{"formula": "tetragonal RaAgSF", "sg": "P4/nmm", "xc": "SCAN", "hole mass (harmonic mean over directions) [m_e]": 0.804}
{"formula": "LiCuGa2Se4", "sg": "I-4", "case": "-0.75% uniaxial strain along [110]", "xc": "HSE", "calculated smallest direct gap [eV]": 2.131}